Calculated properties

bare Si(100), with buckled dimers (p(2×2)), O atom (bonded to H and C) of intact adsorbed CF3COOH, coverage 0.85 per nm² | HSE06 ΔSCF on r²SCAN+rVV10 geometries (remark: at best metastable, as a reacted form is lower) | core-level O 1s binding energy (from the vacuum level of the adsorbate-free surface, calibrated to one measured line) 538.00 eV
moly disilicide (MoSi$_2$) in I4/mmm, #139, C11b, tension ∥ [100] plus a constant hydrostatic stress σ$_h$ = 2 GPa (tensile), other σ$_{ij}$ relaxed, σ and ε referenced to the state under σ$_h$ alone | r²SCAN | transverse strain (perpendicular to the load and to [010], at 1% tensile strain) -0.1 % | transverse strain (perpendicular to the load and to [010], at 2.5% tensile strain) -0.3 % | transverse strain (perpendicular to the load and to [010], at 5% tensile strain) -0.6 % | transverse strain (perpendicular to the load and to [010], at 7.5% tensile strain) -0.8 % | transverse strain (perpendicular to the load and to [010], at 10% tensile strain) -1.1 % | transverse strain (perpendicular to the load and to [010], at 12.5% tensile strain) -1.3 %
pseudomorphic Al on Ti(0001), 1 monolayer | r²SCAN+rVV10 (remark: the slab's magnetism may be an artefact) | work function 4.43 eV | shortest distance from the first layer to substrate Ti 2.85 Å | magnitude of the top layer's Hirshfeld spin moment per atom 0.00 μB
a-SiO$_2$ (4.1 OH/nm²), band of the umbrella of CH3 bonded to Si (2 modes per cell) at the reacting site after the step O-H* + SiMe3Cl → O-SiMe2Cl* + CH4, 1.5 nm² surface cell | GGA-PBEsol (remark: such values missed their lab check in r2SCAN+rVV10; one small patch, and a learned potential made the glass; the product may have lower forms) | harmonic wavenumber (intensity-weighted mean) 1222 cm-1
capacitor at V = 0 (film: wurtzite Al$_{0.67}$Sc$_{0.33}$N (0001), both electrodes: HfN (111) with N termination), 8-cation-layer film, minority cations ordered in zigzag chains, NaCl-type HfN electrodes strained to the film's lattice, monodomain, sharp interfaces | LDA on r²SCAN+rVV10 geometries (remark: the same calculation in r2SCAN+rVV10 missed its lab check; an electrode reconstructed; includes any change in the interface's bonding) | change in the electron barrier on polarization switching (pointing away from the electrode minus toward it) 0.71 eV
S substituting for Sc at the coincidence interface of Al3Sc(111) with two sheets of graphene, 1 solute atom/0.87 nm², supercell matching 3:16 surface cells, rotation θ = 30°, ε(graphene) = 1.8%, 1.8% | r²SCAN+rVV10 (remark: the same calculation in r2SCAN missed its lab check; an idealized interface, with no sites tried inside the graphene) | Rice-Wang change in the work of separation per solute atom (negative if embrittling) (solute on the Al3Sc fracture surface) -0.06 eV | change in the work of separation per area (solute on the Al3Sc fracture surface) -0.01 J/m²
baddeleyite-type hafnium(IV) oxide, vacant O site (Va$_\text{O}$), on O bonded to 3 Hf at 2.08 Å on average, magnetization 1 μB per cell at charge +1 and 0 μB per cell at charge 0, not the lowest-energy form at charge 0 | r²SCAN (remark: the host also self-traps holes; such barriers missed their lab check, and real ones can be far lower) | classical capture barrier from the configuration-coordinate curves (hole capture at charge 0) 1.46 eV | Marcus capture barrier (hole capture at charge 0) 1.52 eV
additional O atom in a-Ru$_{72}$B$_{28}$, average over structural realizations | r²SCAN on a learned potential's geometries (remark: a learned potential made the glass; too high, as those sites weren't relaxed in DFT) | median energy of its other sites above the most stable 1.51 eV